Task: estimate the GGA-PBEsol result for an ordered alloy formed by replacing 1 out of every 8 P atoms with Sb in InP (indium phosphide) in F-43m, No. 216 (charge-neutral In8P7Sb cell with F-43m symmetry, sheared on the (111) plane in the [11-2] direction, remaining stresses relaxed to zero) (remark: not checked against measurements; earlier instabilities weren't tested).
Answer: ideal shear strength (first peak of the true stress) 3.31 GPa, engineering shear strain at the peak stress 24.5 % and change in the ideal shear strength from the pure host's -16.8 %